Relaxed structures from a DFT study of Pd at the Σ5 (001) twist grain boundary in fcc Rh

They can include metastable forms and reference structures, such as a clean host or a free molecule. Learned potentials proposed many of the starting structures, and made any amorphous part.

A periodic cell (PdRh149), relaxed in r2SCAN with the first 20 atoms held:
150
Lattice="6.0093 6.0093 0 -6.0093 6.0093 0 -1.7949 2.9904 29.013" pbc="T T T"
Rh 1.199 3.612 0.053
Rh 1.199 9.621 0.053
Rh -1.803 6.61 1.849
Rh 4.206 6.611 1.849
Rh 0.623 1.818 2.097
Rh -0.586 4.186 2.097
Rh -4.228 5.393 2.096
Rh 1.781 5.392 2.096
Rh 0.623 7.827 2.097
Rh -3.02 9.035 2.098
Rh 2.989 9.035 2.098
Rh -0.586 10.195 2.097
Rh -1.814 4.178 28.816
Rh -4.18 5.386 28.814
Rh -3.021 7.82 28.818
Rh 2.988 7.82 28.818
Rh -5.389 9.029 28.817
Rh 0.62 9.029 28.817
Rh -1.814 10.187 28.816
Rh -4.18 11.394 28.814
Rh -1.205 2.394 3.913
Rh -2.4 4.825 3.915
Rh 3.609 4.825 3.915
Rh -0.012 6.015 3.915
Rh -3.595 7.209 3.915
Rh 2.415 7.209 3.915
Rh -1.205 8.404 3.913
Rh -0.012 12.024 3.915
Rh 1.204 3.609 3.953
Rh 1.204 9.618 3.953
Rh 0.601 1.801 5.826
Rh -0.607 4.215 5.826
Rh -4.203 5.422 5.831
Rh 1.807 5.422 5.831
Rh -1.801 6.616 5.826
Rh 4.208 6.615 5.827
Rh 0.601 7.811 5.825
Rh -2.997 9.018 5.825
Rh 3.013 9.018 5.825
Rh -0.608 10.224 5.826
Rh -1.194 2.412 7.723
Rh 1.197 3.616 7.729
Rh -2.407 4.812 7.725
Rh 0.002 6.02 7.725
Rh -3.598 7.226 7.727
Rh 2.412 7.226 7.727
Rh -1.195 8.422 7.723
Rh 1.197 9.625 7.729
Rh -2.409 10.82 7.726
Rh 0.001 12.027 7.726
Rh -0.598 4.227 9.625
Rh -4.205 5.422 9.627
Rh 1.803 5.422 9.625
Rh -1.802 6.615 9.623
Rh 4.206 6.615 9.62
Rh -5.396 7.822 9.625
Rh 0.609 7.823 9.627
Rh -3.009 9.028 9.628
Rh 2.997 9.03 9.626
Rh -0.597 10.235 9.627
Rh -1.197 2.424 11.49
Rh 1.209 3.632 11.539
Rh -2.414 4.828 11.538
Rh 0.011 6.022 11.539
Rh -3.605 7.212 11.54
Rh 2.398 7.214 11.534
Rh -1.199 8.429 11.505
Rh 1.208 9.642 11.544
Rh -2.413 10.836 11.539
Rh 0.02 12.03 11.535
Rh 4.245 6.665 13.314
Rh -0.625 4.207 13.355
Rh -1.783 6.641 13.363
Rh 0.589 7.849 13.365
Rh -5.419 7.854 13.366
Rh -2.983 9.012 13.357
Rh 3.026 9.004 13.356
Rh -0.623 10.226 13.363
Rh -4.201 5.42 13.603
Rh 1.791 5.417 13.577
Rh -1.192 2.41 15.407
Rh -1.199 8.395 15.409
Pd -2.416 11.947 15.609
Rh 0.022 4.808 15.66
Rh -2.416 5.963 15.652
Rh -4.792 7.164 15.658
Rh 1.205 7.176 15.657
Rh -3.644 9.577 15.655
Rh 2.384 9.603 15.658
Rh 0.037 10.804 15.662
Rh -1.796 4.169 17.473
Rh -4.199 5.382 17.516
Rh 1.798 5.381 17.522
Rh -0.603 6.601 17.475
Rh -2.994 7.789 17.476
Rh 3.012 7.804 17.487
Rh -5.425 8.984 17.475
Rh 0.591 8.986 17.479
Rh -1.795 10.161 17.493
Rh -0.597 12.606 17.486
Rh -1.2 2.38 19.39
Rh -0.006 4.784 19.387
Rh -2.392 5.991 19.391
Rh -4.809 7.195 19.388
Rh 1.204 7.195 19.391
Rh -1.199 8.389 19.392
Rh -3.601 9.586 19.387
Rh 2.41 9.587 19.391
Rh -0.009 10.793 19.39
Rh -2.394 12 19.383
Rh -1.801 4.189 21.286
Rh -4.203 5.385 21.286
Rh 1.804 5.39 21.29
Rh -0.594 6.595 21.289
Rh -3.006 7.785 21.285
Rh 3.008 7.787 21.288
Rh -5.407 9 21.287
Rh 0.602 9 21.289
Rh -1.807 10.196 21.288
Rh -0.592 12.601 21.291
Rh 0.009 4.79 23.19
Rh -2.4 5.987 23.189
Rh -4.806 7.201 23.19
Rh 1.204 7.2 23.189
Rh -7.215 8.396 23.185
Rh -1.205 8.396 23.186
Rh -3.603 9.597 23.186
Rh 2.406 9.598 23.187
Rh 0.009 10.801 23.188
Rh -2.4 11.997 23.189
Rh -1.791 4.195 25.086
Rh -4.205 5.403 25.086
Rh -0.599 6.597 25.084
Rh -3 7.791 25.085
Rh 3.01 7.792 25.085
Rh -5.413 8.998 25.088
Rh 0.596 8.998 25.087
Rh -1.791 10.203 25.086
Rh -4.205 11.413 25.086
Rh -0.599 12.606 25.084
Rh 0.001 4.81 26.999
Rh -2.387 6.003 26.998
Rh -4.817 7.197 26.999
Rh 1.192 7.197 26.999
Rh -7.204 8.389 27.001
Rh -1.194 8.389 27
Rh -3.601 9.604 26.961
Rh 2.407 9.604 26.961
Rh 0.001 10.82 27
Rh -2.387 12.013 26.999

A periodic cell (PdRh149), relaxed in r2SCAN with the first 20 atoms held:
150
Lattice="6.0093 6.0093 0 -6.0093 6.0093 0 -1.7949 2.9904 29.013" pbc="T T T"
Rh 1.199 3.612 0.053
Rh 1.199 9.621 0.053
Rh -1.803 6.61 1.849
Rh 4.206 6.611 1.849
Rh 0.623 1.818 2.097
Rh -0.586 4.186 2.097
Rh -4.228 5.393 2.096
Rh 1.781 5.392 2.096
Rh 0.623 7.827 2.097
Rh -3.02 9.035 2.098
Rh 2.989 9.035 2.098
Rh -0.586 10.195 2.097
Rh -1.814 4.178 28.816
Rh -4.18 5.386 28.814
Rh -3.021 7.82 28.818
Rh 2.988 7.82 28.818
Rh -5.389 9.029 28.817
Rh 0.62 9.029 28.817
Rh -1.814 10.187 28.816
Rh -4.18 11.394 28.814
Rh -1.206 2.392 3.914
Rh -2.401 4.822 3.914
Rh 3.609 4.822 3.916
Rh -0.013 6.012 3.916
Rh -3.596 7.207 3.916
Rh 2.414 7.206 3.914
Rh -1.207 8.401 3.912
Rh -0.013 12.022 3.915
Rh 1.202 3.608 3.953
Rh 1.203 9.616 3.954
Rh 0.597 1.794 5.827
Rh -0.608 4.208 5.828
Rh -4.205 5.417 5.83
Rh 1.804 5.417 5.83
Rh -1.803 6.611 5.827
Rh 4.204 6.612 5.828
Rh 0.598 7.806 5.827
Rh -2.998 9.012 5.826
Rh 3.012 9.015 5.827
Rh -0.611 10.218 5.826
Rh -1.198 2.405 7.724
Rh 1.194 3.607 7.73
Rh -2.412 4.804 7.727
Rh -0.001 6.01 7.726
Rh -3.602 7.217 7.726
Rh 2.407 7.219 7.728
Rh -1.198 8.414 7.733
Rh 1.195 9.618 7.729
Rh -2.414 10.814 7.725
Rh -0.003 12.02 7.728
Rh -0.599 4.213 9.63
Rh -4.21 5.411 9.63
Rh 1.8 5.411 9.63
Rh -1.813 6.587 9.611
Rh 4.199 6.608 9.624
Rh -5.406 7.809 9.63
Rh 0.624 7.807 9.615
Rh -3.033 9.024 9.616
Rh 2.997 9.021 9.63
Rh -0.598 10.243 9.616
Rh -1.206 2.406 11.505
Rh 1.208 3.613 11.547
Rh -2.408 4.82 11.544
Rh 0.022 5.988 11.546
Rh -3.634 7.188 11.546
Rh 2.392 7.208 11.544
Pd -1.205 8.415 11.471
Rh 1.225 9.642 11.549
Rh -2.429 10.845 11.546
Rh 0.001 12.014 11.544
Rh -0.624 4.192 13.368
Rh -1.785 6.635 13.371
Rh 4.222 6.632 13.368
Rh -5.43 7.836 13.368
Rh 0.576 7.839 13.371
Rh -2.984 8.994 13.368
Rh 3.021 8.996 13.366
Rh -0.626 10.198 13.371
Rh -4.209 5.41 13.609
Rh 1.801 5.41 13.609
Rh -1.2 2.397 15.412
Rh -1.2 8.406 15.41
Rh 0.018 4.821 15.662
Rh -2.417 5.975 15.654
Rh -4.784 7.188 15.656
Rh 1.232 7.187 15.65
Rh -3.632 9.625 15.653
Rh 2.383 9.624 15.659
Rh 0.019 10.836 15.656
Rh -2.416 11.99 15.66
Rh -1.797 4.186 17.477
Rh -4.204 5.401 17.513
Rh 1.805 5.401 17.513
Rh -0.601 6.617 17.473
Rh -2.989 7.808 17.474
Rh 3.019 7.809 17.477
Rh -5.418 9.002 17.478
Rh 0.591 9.003 17.475
Rh -1.799 10.194 17.474
Rh -0.602 12.626 17.477
Rh -1.198 2.396 19.392
Rh -0.006 4.799 19.388
Rh -2.392 6.006 19.388
Rh -4.807 7.21 19.39
Rh 1.202 7.212 19.39
Rh -1.198 8.406 19.389
Rh -3.6 9.599 19.388
Rh 2.408 9.601 19.388
Rh -0.007 10.808 19.388
Rh -2.394 12.014 19.388
Rh -1.806 4.2 21.286
Rh -4.204 5.402 21.288
Rh 1.806 5.402 21.288
Rh -0.592 6.604 21.29
Rh -3.001 7.799 21.286
Rh 3.008 7.799 21.286
Rh -5.407 9.013 21.285
Rh 0.603 9.013 21.286
Rh -1.806 10.209 21.286
Rh -0.592 12.613 21.29
Rh 0.008 4.8 23.188
Rh -2.4 5.997 23.188
Rh -4.805 7.211 23.188
Rh 1.204 7.21 23.188
Rh -7.214 8.406 23.184
Rh -1.205 8.406 23.184
Rh -3.603 9.607 23.185
Rh 2.407 9.607 23.185
Rh 0.009 10.81 23.188
Rh -2.4 12.006 23.188
Rh -1.791 4.201 25.086
Rh -4.205 5.409 25.086
Rh -0.599 6.603 25.084
Rh -3 7.798 25.084
Rh 3.01 7.798 25.084
Rh -5.413 9.005 25.086
Rh 0.597 9.004 25.086
Rh -1.79 10.21 25.086
Rh -4.205 11.419 25.086
Rh -0.599 12.613 25.084
Rh 0.001 4.814 26.999
Rh -2.387 6.007 26.998
Rh -4.817 7.2 26.999
Rh 1.192 7.2 26.999
Rh -7.204 8.393 27
Rh -1.194 8.393 27
Rh -3.602 9.608 26.961
Rh 2.408 9.608 26.961
Rh 0.001 10.823 26.999
Rh -2.387 12.016 26.998

A slab (PdRh149), relaxed in r2SCAN with the first 20 atoms held:
150
Lattice="6.0093 6.0093 0 -6.0093 6.0093 0 0 0 39.71" pbc="T T F"
Rh 0.605 3.029 19.661
Rh -1.831 4.188 19.656
Rh 4.178 4.187 19.656
Rh -4.195 5.39 19.652
Rh 1.814 5.39 19.652
Rh -3.036 7.826 19.664
Rh 2.973 7.825 19.664
Rh 0.605 9.038 19.661
Rh -0.605 6.606 19.913
Rh 5.404 6.606 19.913
Rh -3.582 3.59 21.702
Rh 2.427 3.589 21.702
Rh -1.147 4.804 21.945
Rh -2.357 7.175 21.948
Rh 3.652 7.175 21.948
Rh -1.147 10.813 21.945
Rh 0.012 2.368 21.956
Rh -4.791 6.016 21.954
Rh 1.218 6.016 21.954
Rh 0.012 8.377 21.956
Pd -1.214 8.412 6.352
Rh 1.194 1.21 6.498
Rh -1.213 2.403 6.494
Rh 2.361 3.618 6.491
Rh -0.019 4.81 6.498
Rh -2.428 5.974 6.489
Rh 3.603 6.005 6.498
Rh 1.222 7.196 6.491
Rh 2.388 9.604 6.498
Rh 0.002 10.85 6.488
Rh 0.591 3.005 8.319
Rh -1.817 4.206 8.319
Rh 4.197 4.207 8.309
Rh -4.218 5.407 8.314
Rh 1.791 5.407 8.316
Rh -0.614 6.608 8.309
Rh 5.4 6.609 8.319
Rh -3.016 7.811 8.309
Rh 2.993 7.809 8.319
Rh 0.59 9.013 8.309
Rh 1.193 1.2 10.217
Rh -1.212 2.403 10.217
Rh 2.398 3.604 10.215
Rh -0.013 4.809 10.217
Rh -2.414 6.015 10.217
Rh 3.596 6.007 10.217
Rh 1.185 7.209 10.216
Rh -1.212 8.412 10.208
Rh 2.389 9.613 10.216
Rh -0.012 10.811 10.217
Rh 0.588 3.01 12.122
Rh -1.819 4.204 12.122
Rh 4.197 4.206 12.127
Rh -4.218 5.408 12.126
Rh 1.792 5.408 12.125
Rh -0.613 6.609 12.131
Rh 5.403 6.611 12.127
Rh -3.015 7.812 12.127
Rh 2.995 7.804 12.121
Rh 0.589 9.012 12.127
Rh 1.191 1.208 14.024
Rh -1.218 2.403 14.022
Rh 2.392 3.606 14.021
Rh -0.006 4.807 14.024
Rh -2.415 6.001 14.024
Rh 3.595 6.002 14.024
Rh 1.192 7.216 14.024
Rh -1.218 8.412 14.026
Rh 2.393 9.613 14.021
Rh -0.004 10.817 14.024
Rh 0.581 3.002 15.922
Rh -1.806 4.207 15.921
Rh 4.204 4.207 15.922
Rh -4.219 5.416 15.925
Rh 1.79 5.416 15.925
Rh -0.612 6.61 15.921
Rh 5.398 6.611 15.921
Rh -3.013 7.804 15.923
Rh 2.997 7.804 15.923
Rh 0.582 9.01 15.922
Rh 1.179 1.198 17.841
Rh -1.209 2.391 17.84
Rh 2.392 3.603 17.8
Rh -0.014 4.819 17.836
Rh -2.4 6.013 17.839
Rh 3.609 6.013 17.838
Rh 1.179 7.208 17.841
Rh -1.208 8.4 17.84
Rh 2.392 9.613 17.8
Rh -0.015 10.828 17.837
Rh -0.57 0.582 23.81
Rh -1.784 2.991 23.771
Rh 0.645 4.186 23.772
Rh -2.976 5.38 23.771
Rh 3.033 5.38 23.77
Rh -0.57 6.591 23.81
Rh -4.171 7.808 23.774
Rh 1.838 7.808 23.774
Rh -1.784 9.001 23.771
Rh 0.645 10.195 23.772
Rh 0.032 2.394 25.685
Rh -3.573 3.589 25.686
Rh 2.436 3.589 25.686
Rh -1.172 4.783 25.685
Rh -4.768 5.99 25.685
Rh 1.241 5.99 25.685
Rh -2.379 7.196 25.685
Rh 3.631 7.196 25.685
Rh 0.032 8.404 25.685
Rh -1.172 10.792 25.685
Rh -0.569 0.584 27.584
Rh -1.771 2.981 27.581
Rh 0.633 4.195 27.581
Rh -2.967 5.391 27.581
Rh 3.042 5.391 27.581
Rh -0.569 6.593 27.584
Rh -4.18 7.795 27.581
Rh 1.829 7.795 27.581
Rh -1.771 8.991 27.581
Rh 0.633 10.204 27.581
Rh 0.032 2.387 29.493
Rh -3.573 3.588 29.489
Rh 2.436 3.588 29.489
Rh -1.17 4.79 29.493
Rh -4.775 5.992 29.493
Rh 1.235 5.992 29.493
Rh -2.373 7.194 29.493
Rh 3.637 7.194 29.493
Rh 0.032 8.396 29.493
Rh -1.17 10.799 29.493
Rh -0.569 0.584 31.399
Rh -1.77 2.989 31.397
Rh 0.633 4.188 31.397
Rh -2.974 5.391 31.397
Rh 3.036 5.391 31.397
Rh -0.569 6.593 31.399
Rh -4.173 7.795 31.397
Rh 1.836 7.795 31.397
Rh -1.77 8.998 31.397
Rh 0.633 10.197 31.396
Rh 0.032 2.386 33.219
Rh -3.573 3.588 33.219
Rh 2.436 3.588 33.219
Rh -1.17 4.79 33.219
Rh -4.776 5.992 33.219
Rh 1.234 5.992 33.219
Rh -2.371 7.194 33.219
Rh 3.638 7.194 33.219
Rh 0.032 8.396 33.219
Rh -1.17 10.799 33.219

A slab (PdRh150), relaxed in r2SCAN with the first 20 atoms held:
151
Lattice="6.0093 6.0093 0 -6.0093 6.0093 0 0 0 39.71" pbc="T T F"
Rh 0.605 3.029 19.661
Rh -1.831 4.188 19.656
Rh 4.178 4.187 19.656
Rh -4.195 5.39 19.652
Rh 1.814 5.39 19.652
Rh -3.036 7.826 19.664
Rh 2.973 7.825 19.664
Rh 0.605 9.038 19.661
Rh -0.605 6.606 19.913
Rh 5.404 6.606 19.913
Rh -3.582 3.59 21.702
Rh 2.427 3.589 21.702
Rh -1.147 4.804 21.945
Rh -2.357 7.175 21.948
Rh 3.652 7.175 21.948
Rh -1.147 10.813 21.945
Rh 0.012 2.368 21.956
Rh -4.791 6.016 21.954
Rh 1.218 6.016 21.954
Rh 0.012 8.377 21.956
Rh 1.194 1.203 6.49
Rh -1.209 2.405 6.49
Rh 2.396 3.607 6.49
Rh -0.007 4.809 6.49
Rh -2.411 6.011 6.49
Rh 3.599 6.011 6.49
Rh 1.194 7.212 6.49
Rh -1.21 8.414 6.49
Rh 2.396 9.616 6.49
Rh -0.008 10.818 6.49
Rh 0.594 3.006 8.311
Rh -1.811 4.208 8.311
Rh 4.198 4.208 8.311
Rh -4.214 5.409 8.312
Rh 1.795 5.409 8.312
Rh -0.609 6.611 8.312
Rh 5.401 6.611 8.312
Rh -3.012 7.813 8.312
Rh 2.997 7.813 8.312
Rh 0.594 9.015 8.312
Rh 1.194 1.202 10.218
Rh -1.209 2.405 10.218
Rh 2.396 3.607 10.217
Rh -0.009 4.808 10.219
Rh -2.411 6.012 10.218
Rh 3.598 6.012 10.218
Rh 1.194 7.211 10.218
Rh -1.209 8.414 10.218
Rh 2.396 9.616 10.217
Rh -0.009 10.818 10.219
Rh 0.592 3.006 12.126
Rh -1.81 4.207 12.126
Rh 4.199 4.207 12.126
Rh -4.215 5.41 12.126
Rh 1.794 5.41 12.126
Rh -0.609 6.611 12.131
Rh 5.4 6.611 12.131
Rh -3.013 7.812 12.126
Rh 2.997 7.812 12.126
Rh 0.592 9.015 12.126
Rh 1.194 1.208 14.025
Rh -1.216 2.404 14.025
Rh 2.395 3.606 14.022
Rh -0.003 4.809 14.025
Rh -2.413 6.003 14.025
Rh 3.597 6.003 14.025
Rh 1.194 7.218 14.025
Rh -1.216 8.413 14.025
Rh 2.395 9.616 14.022
Rh -0.003 10.818 14.025
Rh 0.584 3.002 15.923
Rh -1.804 4.208 15.922
Rh 4.205 4.208 15.922
Rh -4.217 5.417 15.924
Rh 1.792 5.417 15.924
Rh -0.61 6.611 15.922
Rh 5.399 6.611 15.922
Rh -3.012 7.805 15.924
Rh 2.998 7.805 15.924
Rh 0.583 9.011 15.923
Rh 1.18 1.198 17.842
Rh -1.208 2.391 17.84
Rh 2.393 3.604 17.8
Rh -0.014 4.82 17.837
Rh -2.399 6.014 17.839
Rh 3.61 6.013 17.839
Rh 1.18 7.207 17.842
Rh -1.208 8.401 17.84
Rh 2.393 9.613 17.8
Rh -0.014 10.829 17.837
Rh -0.571 0.582 23.809
Rh -1.786 2.991 23.771
Rh 0.644 4.187 23.771
Rh -2.978 5.379 23.769
Rh 3.033 5.381 23.77
Rh -0.572 6.592 23.809
Rh -4.171 7.808 23.774
Rh 1.837 7.81 23.773
Rh -1.785 9.001 23.77
Rh 0.643 10.196 23.772
Rh 0.029 2.396 25.683
Rh -3.574 3.59 25.684
Rh 2.433 3.587 25.683
Rh -1.173 4.785 25.683
Rh -4.771 5.992 25.683
Rh 1.241 5.99 25.682
Rh -2.381 7.196 25.689
Rh 3.628 7.197 25.689
Rh 0.032 8.403 25.684
Rh -1.176 10.791 25.683
Rh -0.574 0.585 27.584
Rh -1.773 2.983 27.58
Rh 0.63 4.196 27.58
Rh -2.97 5.394 27.581
Rh 3.037 5.392 27.58
Rh -0.572 6.593 27.584
Rh -4.184 7.797 27.58
Rh 1.828 7.796 27.581
Rh -1.775 8.99 27.581
Rh 0.63 10.206 27.581
Rh 0.028 2.394 29.495
Rh -3.572 3.602 29.478
Rh 2.426 3.589 29.49
Rh -1.168 4.791 29.495
Rh -4.791 5.999 29.482
Rh 1.231 5.988 29.495
Rh -2.376 7.195 29.494
Rh 3.633 7.196 29.495
Rh 0.04 8.393 29.482
Rh -1.179 10.789 29.482
Rh -0.569 0.593 31.399
Rh -1.782 2.989 31.393
Rh 0.629 4.189 31.407
Rh -2.971 5.388 31.397
Rh 3.038 5.394 31.393
Rh -0.575 6.601 31.395
Rh -4.176 7.789 31.393
Rh 1.827 7.789 31.397
Rh -1.782 9.005 31.397
Rh 0.629 10.199 31.383
Rh 0.016 2.358 33.235
Rh -3.586 3.598 33.215
Rh 2.462 3.577 33.236
Rh -1.205 4.805 33.235
Rh -4.788 5.986 33.214
Rh 1.241 6.024 33.235
Rh -2.375 7.196 33.215
Rh 3.634 7.196 33.214
Rh 0.036 8.405 33.214
Rh -1.166 10.793 33.214
Pd 0.629 4.192 35.003
